Computed values

compound, space group, system, functional, remark, result
short-circuited TaN(110)/Hf0.5Zr0.5O2(001)/TaN(110) capacitor with a ferroelectric Pca2_1 film, -, "8 cation planes thick, ordered alloy, rock-salt TaN strained to fit the film, abrupt single-domain model, polarization counted from cubic fluorite", r2SCAN+rVV10, not checked against measurements, zero-field surface-normal polarization of the local structure at mid-thickness (cubic fluorite taken as P = 0) 46.9 μC cm⁻²; displacement field D in the middle of the film 45.1 μC cm⁻²; out-of-plane strain ε_33 at the film's midplane (reference: bulk at the same in-plane lattice) 0.2 %; bulk value of the average out-of-plane cation–anion polar shift 0.29 angstrom
Hf0.5Zr0.5O2 (polar orthorhombic Pca2₁) doped with Ca on 3.12% of the cation sublattice and charge-balanced by vacancies on 1.56% of O sites, -, "(001) film at -1% biaxial strain, one quasi-random Zr16Hf15CaO63 cell, uniform polarization reversal through the tetragonal structure", r2SCAN+rVV10, not checked against measurements, "ferroelectric switching energy barrier 50.3 meV per formula unit; energy of the switched state referenced to the as-built state, dopants staying on the same sites 19.4 meV per formula unit; half of the polarisation reversal 2P_s along the c-axis 51.7 μC cm⁻²"
asymmetric 52.2° Σ75 (3 -4 0)/(2 -11 10) grain boundary of CsCl-type NiAl with interstitial oxygen, -, "site ranked 1 of 141 from the most stable by a learned potential, 0.81 solute atoms per nm²", r2SCAN, not checked against measurements; may depend on the cell's size, segregation energy E_seg referenced to the lowest-energy site in bulk NiAl (negative = favorable) -2.16 eV
"Mg-doped InAs (F-43m, 2.8×10²⁰ cm⁻³, 1.56% of In sites substituted)", -, "periodic array of neutral dopants, at the undoped r2SCAN+rVV10 lattice, no spin-orbit coupling", LAK on r2SCAN geometries, the same calculation in HSE06 missed its lab check, doping-induced increase in optical bandgap 0.264 eV; hole optical effective mass 0.493 mₑ; Drude plasma frequency 0.881 eV
Ti, P63/mmc, P on Ti's site at the top of the slip by 1/3[-12-10] on (10-10), r2SCAN, this method probably overstates the magnetism, nearest-neighbour distance of P at the site closest to the fault plane 2.553 angstrom; d_NN(P) far from the fault 2.77 angstrom
amorphous SiO2 with 4.1 OH per nm², -, "reaction OH* + EtOH → OEt* + H2O (EtOH = ethanol), 1.45 nm² cell", ωB97M-V//r2SCAN+rVV10, r2SCAN+rVV10 missed its lab check on barriers; a higher saddle may lie on the way; one patch of a glass that a learned potential made; the saddle covers only part of the step; the slab has a lower form, activation barrier from the adsorbed state 1.47 eV; E_TS relative to the separated reactants 0.51 eV
InGaZnO4 (indium gallium zinc oxide), "P2/m, No. 10", "tin-vacancy pair (Sn_Ga–V_Zn), Ga and Zn ordered in rows, charge 0, spin 1/2, about C1 symmetry, nucleus: In with 6 O at 2.13 to 2.22 Å, 2.22 Å from the atom with the most spin, the lower in isotropic coupling's size of 2 such", HSE06, this charge is never the stable one; the isotropic part lacks core polarization, Fermi contact hyperfine parameter a of ¹¹⁵In -171 MHz; ¹¹⁵In dipolar hyperfine coupling T (A∥ = A_iso + 2T) 1.25 MHz
"Mo(110), with half a layer of O in threefold hollows (2×1)", -, "O atom (bonded to H and C; donating an H bond to O) of intact adsorbed tBuCOOH, coverage 0.89 per nm²", PBEsol ΔSCF on r2SCAN+rVV10 geometries, not checked against measurements, "core-level O 1s binding-energy shift (relative to O bonded to H and C in gaseous tBuCOOH, after adding the adsorbate-free surface's work function) -1.50 eV"
N at the Σ13 (31-40)[0001] STGB in hcp Ru, -, one solute atom per 0.83 nm², PBEsol, only its sign in r2SCAN was checked against measurements, "ΔW_sep per solute atom (Rice-Wang), as-cleaved solute site, negative for embrittlement -1.01 eV"
bcc Mo(110) / 4 atomic planes of Mo2N (fcc metal with ordered N in half of its octahedral holes)(001) / bcc Mo(110) junction, -, "listed from the bottom up, matched at 8:3:8 surface cells, strained by up to 3.2%, each crystal's close-packed rows turned from the last one's by 8° then 8°", r2SCAN, an idealized interface; a layer is distorted or partly rebuilt; a lower structure may exist, interlayer gap between the Mo2N and the upper Mo 2.24 angstrom; shortest N–Mo interatomic distance at the upper Mo/Mo2N interface 2.08 angstrom; shortest Mo-Mo distance (between the Mo2N and the upper Mo) 2.49 Å
Mo_B in free-standing monolayer h-BN, -, -, rev-vdW-DF2, the electrons may not be bound; such values missed their lab check, charge-state transition level (1-/0) referenced to the VBM 4.36 eV; (0/-1) transition level referenced to vacuum -1.61 eV
dipolar dissociation (DD) channel e⁻ + AsCl2(NCO) → Cl⁻ + [AsCl(NCO)]⁺ + e⁻ (gas phase), -, -, CCSD(T)//ωB97X-D3(BJ), not checked against measurements, thermodynamic energy threshold E_thr at 0 K 7.96 eV
a-TiO2 (4.1 OH/nm²), -, "reaction O-H* + MoCl5 → O-MoCl4* + HCl at a full inhibitor layer of bis(dimethylamino)dimethylsilane (bound by SiMe2(NMe2)2 + H* → SiC4H12N* + C2H7N; 2.0 per nm²), 1.46 nm² cell, gas at 10 Pa", transition-state theory on optB88-vdW//r2SCAN+rVV10, "not checked against measurements; one patch of a glass that a learned potential made; the adsorbed precursor is ionized, so this holds only at about one per cell; with estimated vibrations", Arrhenius activation energy of the reaction from the adsorbed state at 400 °C 0.55 eV; log10[k(400 °C)/s⁻¹] for the adsorbed precursor state reacting 8.4
bare Cu(111), -, "reaction [C4H9S]* + HfCl4 → Cl* + [C4H9S]HfCl3 at a full inhibitor layer of butanethiol (bound by BuSH → C4H9S* + ½ H2; 6.1 per nm²), less one molecule per cell,, 1.48 nm² cell, gas at 10 Pa", transition-state theory on r2SCAN+rVV10, "not checked against measurements; from a constrained structure, not a true saddle; the products lie above the transition state; the top may be a constrained point on the way into the layer; with estimated vibrations", Arrhenius activation energy of the reaction from the adsorbed state at 250 °C 0.91 eV; log10 of the frequency factor for reaction of the adsorbed molecule in s⁻¹ at 250 °C 12.1; log10[k(250 °C)/s⁻¹] for the adsorbed precursor state reacting 3.3; log10 of the reactive uptake coefficient at 250 °C -9.3
R3m-phase InGaZnO4 doped on the Zn site at Sb/(Sb + Zn) = 11.1 at.% (1.4×10²¹ Sb atoms/cm³), -, "crystal with Ga and Zn in separate layers, periodic array of neutral dopants, at the undoped r2SCAN lattice, no spin-orbit coupling", LAK on r2SCAN geometries, not checked against measurements, "v_doped/v_undoped (band velocity at the Fermi surface, supercell folding corrected) 0.90; retained spectral weight (unfolded band, Fermi surface) 81 %; Sb character of the band at the Fermi surface 3.9 %; wavefunction weight of the undoped band on the replaced atom at k_F 0.9 %"
AlN (aluminium nitride), "P63mc, No. 186", extrinsic stacking fault (ESF) on (0001), HSE06 on r2SCAN geometries, -, change in electron potential energy across the fault in the direction of the cation face -0.859 eV